First-principles data

Ir2USi2 in I4/mmm by DFT (r2SCAN) → heat of formation -0.98 eV/atom